First-principles data

1. gas-phase negative ion formation via e⁻ + SeI$_2$ → SeI⁻ + I: CCSD(T)//ωB97X-D3(BJ) (remark: not checked against measurements) thermochemical threshold energy at 0 K -1.01 eV
2. the gas-phase dissociative ionization e⁻ + Pt(OH) → Pt⁺ + OH + 2 e⁻: ωB97M-V//ωB97X-D3(BJ) (remark: not checked against measurements) thermochemical threshold energy at 0 K 11.59 eV
3. gas-phase dissociative ionization e⁻ + B(allyl)Me2 → BMe2⁺ + allyl + 2 e⁻: CCSD(T)//ωB97X-D3(BJ) (remark: not checked against measurements) thermochemical threshold energy at 0 K 9.82 eV
4. gas-phase dissociative ionization e⁻ + W(CO)4(CNMe) → W(CO)3(CNMe)⁺ + CO + 2 e⁻, CNMe: methyl isocyanide: B2GP-PLYP-D3(BJ)//ωB97X-D3(BJ) (remark: not checked against measurements) thermochemical threshold energy at 0 K 9.36 eV
5. gas-phase dissociative ionization e⁻ + SnCl3(OiPr) → SnCl3 + OiPr⁺ (rearranged) + 2 e⁻: B2GP-PLYP-D3(BJ)//ωB97X-D3(BJ) (remark: not checked against measurements) thermochemical threshold energy at 0 K 8.82 eV
6. gas-phase dissociative ionization e⁻ + Si(OMe)3(OCH2CF3) → Si(OMe)3⁺ + OCH2CF3 + 2 e⁻: ωB97M-V//ωB97X-D3(BJ) (remark: not checked against measurements) thermochemical threshold energy at 0 K 11.43 eV
7. gas-phase negative ion formation via e⁻ + SiHBrI$_2$ → SiHI$_2$⁻ + Br: B2GP-PLYP-D3(BJ)//ωB97X-D3(BJ) (remark: not checked against measurements) thermochemical threshold energy at 0 K 1.01 eV
8. dipolar dissociation (DD) channel e⁻ + Hf(SH)$_3$ → [SH]⁻ + [Hf(SH)$_2$]⁺ + e⁻ (gas phase): B2GP-PLYP-D3(BJ)//ωB97X-D3(BJ) (remark: not checked against measurements) thermochemical threshold energy at 0 K 8.76 eV
9. gas-phase negative ion formation via e⁻ + SiFClBrI → SiFBrI⁻ + Cl: r²SCAN-D4//ωB97X-D3(BJ) (remark: not checked against measurements) thermochemical threshold energy at 0 K 1.64 eV
10. CrH(g) + e⁻ → Cr⁻(g) + H(g): ωB97M-V//ωB97X-D3(BJ) (remark: not checked against measurements) thermochemical threshold energy at 0 K 1.69 eV
11. the gas-phase dissociative ionization e⁻ + 4-MeOC6H4NH2 → C7H7O⁺ (SMILES COc1cc[c]cc1) + NH2 + 2 e⁻, parent molecule: 4-methoxyaniline: r²SCAN-D4//ωB97X-D3(BJ) (remark: a ground state's spin is unsure) thermochemical threshold energy at 0 K 12.12 eV
12. the gas-phase dissociative ionization e⁻ + SnMe(vinyl) → SnMe + C2H3⁺ + 2 e⁻: ωB97M-V//ωB97X-D3(BJ) (remark: not checked against measurements) thermochemical threshold energy at 0 K 11.23 eV
13. gas-phase dissociative ionization e⁻ + Cl2 → Cl⁺ + Cl + 2 e⁻, parent molecule: chlorine: r²SCAN-D4//ωB97X-D3(BJ) thermochemical threshold energy at 0 K 15.50 eV
14. process AuCl(N$_2$)(g) + e⁻ → Au(N$_2$)(g) + Cl⁺(g) + 2e⁻: PBE0-D3(BJ)//ωB97X-D3(BJ) (remark: not checked against measurements; a ligand is only loosely held, with no true bond) thermochemical threshold energy at 0 K 17.14 eV
15. the gas-phase ion-pair formation e⁻ + GaBr3(NCMe) → GaBr2(NCMe)⁺ + Br⁻ + e⁻, NCMe: acetonitrile: ωB97M-V//ωB97X-D3(BJ) (remark: not checked against measurements) thermochemical threshold energy at 0 K 6.66 eV
16. dipolar dissociation (DD) channel e⁻ + Si(SH)$_4$ → [SH]⁻ + [Si(SH)$_3$]⁺ + e⁻ (gas phase): CCSD(T)//ωB97X-D3(BJ) (remark: not checked against measurements) thermochemical threshold energy at 0 K 8.11 eV
17. gas-phase dissociative electron attachment e⁻ + InCl3(NCMe) → InCl2(NCMe) + Cl⁻, NCMe: acetonitrile: PBE0-D3(BJ)//ωB97X-D3(BJ) (remark: not checked against measurements) thermochemical threshold energy at 0 K 0.39 eV
18. the gas-phase dissociative electron attachment e⁻ + YEtCl2 → YEtCl + Cl⁻: ωB97M-V//ωB97X-D3(BJ) (remark: not checked against measurements) thermochemical threshold energy at 0 K 2.01 eV
19. gas-phase electron-impact dissociative ionization GeH$_2$(OH) + e⁻ → GeH$_2$⁺ (weakly bound complex) + OH + 2e⁻: r²SCAN-D4//ωB97X-D3(BJ) (remark: not checked against measurements) thermochemical threshold energy at 0 K 12.19 eV
20. gas-phase negative ion formation via e⁻ + CHFClI → CHClI⁻ + F: r²SCAN-D4//ωB97X-D3(BJ) (remark: not checked against measurements) thermochemical threshold energy at 0 K 2.88 eV
21. gas-phase ion-pair formation e⁻ + Ta(NtBu)H2 → Ta(NtBu)H⁺ + H⁻ + e⁻: B2GP-PLYP-D3(BJ)//ωB97X-D3(BJ) (remark: not checked against measurements) thermochemical threshold energy at 0 K 9.17 eV
22. gas-phase negative ion formation via e⁻ + WOCl$_2$ → WCl$_2$⁻ + O: CCSD(T)//ωB97X-D3(BJ) (remark: not checked against measurements; some of this molecule's thresholds have a large triples correction; a ground state's spin is unsure) thermochemical threshold energy at 0 K 5.65 eV
23. CoI⁺ formation from gas-phase CoI$_2$ (e⁻ + CoI$_2$ → CoI⁺ + I + 2e⁻): ωB97M-V//ωB97X-D3(BJ) (remark: not checked against measurements; includes a large, rough spin-orbit shift) thermochemical threshold energy at 0 K 11.13 eV
24. gas-phase dissociative ionization e⁻ + nPrSH → nPr + SH⁺ + 2 e⁻, parent molecule: 1-propanethiol: PBE0-D3(BJ)//ωB97X-D3(BJ) (remark: not checked against measurements) thermochemical threshold energy at 0 K 13.44 eV
25. polar dissociation of an isolated SrF$_2$ molecule to SrF⁺ and F⁻ by electron impact: CCSD(T)//ωB97X-D3(BJ) (remark: not checked against measurements) thermochemical threshold energy at 0 K 7.93 eV
26. gas-phase dissociative electron attachment e⁻ + Ru(EtCp) → Ru + EtCp⁻: ωB97M-V//ωB97X-D3(BJ) (remark: not checked against measurements; an atom's spin-orbit lowering may be too small) thermochemical threshold energy at 0 K 1.61 eV
27. polar dissociation of an isolated TaF$_3$Cl$_2$ molecule to TaF$_3$Cl⁺ and Cl⁻ by electron impact: B2GP-PLYP-D3(BJ)//ωB97X-D3(BJ) (remark: not checked against measurements) thermochemical threshold energy at 0 K 8.15 eV
28. loss of F⁻ from C$_2$F$_3$Br on gas-phase electron attachment to leave neutral CFBrCF, parent molecule: bromotrifluoroethylene: r²SCAN-D4//ωB97X-D3(BJ) (remark: not checked against measurements) thermochemical threshold energy at 0 K 1.98 eV
29. gas-phase dissociative electron attachment e⁻ + SnHMe → SnH + CH3⁻: PBE0-D3(BJ)//ωB97X-D3(BJ) (remark: not checked against measurements) thermochemical threshold energy at 0 K 2.33 eV
30. the gas-phase dissociative electron attachment e⁻ + HfCp(NH2) → Hf(NH2) + Cp⁻: PBE0-D3(BJ)//ωB97X-D3(BJ) (remark: not checked against measurements) thermochemical threshold energy at 0 K 2.58 eV
31. the gas-phase dissociative electron attachment e⁻ + Te(SH)2 → Te(SH)⁻ + SH: ωB97M-V//ωB97X-D3(BJ) (remark: not checked against measurements) thermochemical threshold energy at 0 K 0.15 eV
32. CoFCl⁺ formation from gas-phase CoFCl$_2$ (e⁻ + CoFCl$_2$ → CoFCl⁺ + Cl + 2e⁻): PBE0-D3(BJ)//ωB97X-D3(BJ) (remark: not checked against measurements) thermochemical threshold energy at 0 K 12.66 eV